Computed values

crystal  space group  case  functional  remark  result
hydroxylated α-cristobalite SiO2(101) (single silanols, 4.9 OH/nm²)  -  band of the twist of CH2 bonded to C and Si (mixed with the rock of CH3 bonded to C; the lower in wavenumber of 2 such; one mode per cell) at the reacting site after the step O-H* + Si(nPr)Cl3 → O-Si(nPr)Cl2* + HCl, 1.6 nm² supercell  r2SCAN+rVV10  such values missed their lab check in r2SCAN+rVV10; the product may have lower forms  wave number (harmonic) 1018 cm-1
the gas-phase dissociation V(OiPr)2 → V(OiPr) + OiPr  -  -  B2GP-PLYP-D3(BJ)//ωB97X-D3(BJ)  not checked against measurements  bond dissociation energy at 0 K 5.03 eV
(100)-oriented silicon (2x1 reconstruction, each dimer atom passivated by one hydrogen atom)  -  ordered monolayer of the alkene C4H8 (Si-H* + R-CH=CH2 → Si-CH2CH2R*, R = ethyl), packing density 3.38 molecules/nm², 2 per supercell  rev-vdW-DF2  this kind of calculation missed its lab check; such changes were mostly too negative  vacuum level shift ΔE_vac on coating, excluding band bending -0.69 eV
the reaction star-C4* → CCC* + C* on Al/Ir-terminated IrAl(110)  -  star-C4: three bare carbon atoms around a fourth  rev-vdW-DF2  -  length of the breaking C-C bond at the TS 2.22 Å; abs(ν_imag) at the TS, rigid slab 233 cm-1; net Bader charge of the adsorbate at the transition state -2.06 e; ZPE correction to Ea,fwd -0.05 eV
sinoite (Si2N2O)  -  vacancy–F complex (V(Si)–F(O)), lowest-energy configuration for each charge state  r2SCAN meta-GGA  the supercell may bias an open shell's anisotropy; not checked against measurements  min eig(Pij), elastic dipole tensor, q = -1, EF − E_VBM = 0 (positive for expansion) 1.0 eV; intermediate principal value of the force dipole tensor (elastic dipole, positive for dilation of the crystal) in the -1 charge state, EF at the valence band top 3.4 eV; maximum principal elastic dipole, charge -1, EF − E_VBM = 0 (positive for expansion) 7.8 eV
thermal ALD of TiSi2 on Si-terminated C54-TiSi2(111) from Ti(C6H6)2, then Si2Cl6, then H2  -  doses: 10 Pa for 2 s then 100 Pa for 10 s then 100 Pa for 10 s, with 5 s purges  a mean-field microkinetic model on r2SCAN+rVV10//rev-vdW-DF2 (worse than guessing on published processes)  this model missed its lab check; the model has no sink for the precursor's carbon, so any that stays limits growth; saturation is unsure, as dense layers rebuild the surface; no growth of TiSi2; that may be false, as this functional puts deposition too far uphill; the lack of growth may be false, as a ligand can't leave in the model  net Si atom uptake per ALD cycle at 100 °C 0.00 atoms/nm²; net Ti atom uptake per ALD cycle at 100 °C 0.00 atoms/nm²
amorphous indium gallium zinc oxide with an atomic ratio of In:Ga:Zn = 1:3:6  -  O atom (bonded to 1 In, 1 Ga and 2 Zn; 2.95 Å from the defect) at interstitial H (charge -1; as H on metal; nearest metals Ga at 1.6 Å, Zn at 2.0 Å, Zn at 2.1 Å, Zn at 3.2 Å and Zn at 3.3 Å)  r2SCAN meta-GGA  not checked against measurements; a learned potential made the glass; usually not the lowest form at this charge; without the cell's charged background, about 0.2 eV higher per unit of positive charge; with the core hole its sign may differ  initial-state chemical shift of the O 1s binding energy from its mean in the defect-free film 0.22 eV; ΔEB(O 1s, initial state) with respect to the same site in the defect-free cell 0.02 eV
the reaction Ta(CH3O)3(NH)* → Ta(CH3O)3N* + H* on N-terminated ε-TaN(10-11)  -  -  optB88-vdW//rev-vdW-DF2  the same calculation in rev-vdW-DF2 missed its lab check  barrier height from the adsorbed reactant to the transition state 0.77 eV
aqueous cleavage of the Si-O bond of Si(OH)3-OH by HO2⁻ (keeping its O-O bond)  -  plus 3 explicit H2O, etchant conc. 1 M, proceeding associatively  ωB97M-V/SMD//B3LYP-D4  this method missed its lab check  E_elec(RC) rel. to isolated reactants -77.9 kJ/mol; ΔE_elec of TS1 (Si-O formation) vs. separated reactants -41.1 kJ/mol; adduct-intermediate electronic energy measured from the reactants at infinite separation -62.6 kJ/mol; E_elec(TS2, Si–O breaking and H transfer) − E_elec(separated reactants) -11.0 kJ/mol; ΔE_elec of the product complex vs. separated reactants -59.2 kJ/mol
the reaction MoOCl3* + Si(CH3)3* → MoOCl2* + SiCl(CH3)3* on Mo(110)  -  -  optB88-vdW//rev-vdW-DF2  this method puts whole depositions too far uphill  reaction energy relative to isolated adsorbed species, without coadsorbate interactions 1.06 eV
gas-phase dissociative electron attachment e⁻ + MgEt2 → MgEt⁻ + C2H5  -  -  B2GP-PLYP-D3(BJ)//ωB97X-D3(BJ)  not checked against measurements  0 K thermochemical limit for the reaction 1.48 eV
the gas-phase reaction HfCl(OMe)3 → HfCl(OMe)2 + OMe  -  -  ωB97M-V//PBE0-D3(BJ)  not checked against measurements  bond dissociation enthalpy (BDE) at 298 K 490.7 kJ/mol; Gibbs energy change on reaction at 298 K and 1 bar 439 kJ/mol; Gibbs energy change on reaction at 500 K and 1 bar 400 kJ/mol; Gibbs energy change on reaction at 700 K and 1 bar 362 kJ/mol
amorphous phase of Al2O3  -  one Ar atom, passing through the bottleneck of one cell (ring of 6 Al and 6 O), centred 0.88 Å from the nearest atom of the undeformed glass, tightest contact Ar to Al at 2.22 Å  transition-state theory on r2SCAN+rVV10  not checked against measurements; a learned potential made the glass; bonds of the glass change; a lower path may be missing; uncertain by an order of magnitude or more; a real film may be far more permeable  log10 of that cell's dilute-gas permeability in mol/(m s Pa) at 25 °C -106.3; log10 of that cell's dilute-gas permeability in mol/(m s Pa) at 200 °C -72.4; log10 of that cell's dilute-gas permeability in mol/(m s Pa) at 400 °C -55.2
amorphous indium gallium zinc oxide with an atomic ratio of In:Ga:Zn = 2:1:2  -  O atom (bonded to 1 In and 2 Ga at 1.88 to 2.31 Å), pristine, quenched model 1  r2SCAN meta-GGA  such values missed their lab check; a learned potential made the glass  NQCC C_Q for ¹⁷O 5.20 MHz; EFG asymmetry parameter η 0.46
zirconium phosphide Zr3P  P42/n  -  rev-vdW-DF2  not checked against measurements  harmonic Gibbs free energy of formation at 200 °C from solid Zr and black phosphorus -0.880 eV atom⁻¹; harmonic Gibbs free energy of formation at 300 °C from solid Zr and black phosphorus -0.875 eV atom⁻¹; harmonic Gibbs free energy of formation at 400 °C from solid Zr and black phosphorus -0.869 eV atom⁻¹
amorphous indium gallium zinc oxide with an atomic ratio of In:Ga:Zn = 5:1:3  -  O atom (bonded to 4 In; to 3 In and 1 Zn without the defect; 3.95 Å from the defect) at interstitial H (charge +1; as a hydroxyl; nearest metals Zn at 2.4 Å, In at 2.7 Å, In at 2.9 Å, In at 2.9 Å and In at 2.9 Å)  LAK on r2SCAN geometries  such values missed their lab check; a learned potential made the glass; includes a lasting rearrangement of the glass  NQCC C_Q for ¹⁷O 2.20 MHz